| Formula | Case | Functional | Remark | log10 of the uptake rate ratio of Co(0001) to SiO₂ at 150 °C | log10 of the uptake rate ratio of Co(0001) to SiO₂ at 250 °C | log10 of the uptake rate ratio of Co(0001) to SiO₂ at 350 °C |
|---|---|---|---|---|---|---|
| Co(0001) (clean) vs. a-SiO₂ (4.1 OH nm⁻²) | initial uptake of dichlorobis(cyclopentadienyl)hafnium with no inhibitor, under 10 Pa of precursor | transition-state theory on rev-vdW-DF2//r²SCAN+rVV10 (no better than guessing on published processes) | this method missed its lab check on sticking probabilities; first steps on ideal surfaces, not a film's selectivity; one patch of a glass that a learned potential made; the reference surface relaxed to a lower form; the slab has a lower form; this approach missed its lab check on selectivity; uptake on Co(0001) may be too high; uptake on SiO2 may be too low | 3.9 | 4.5 | 4.9 |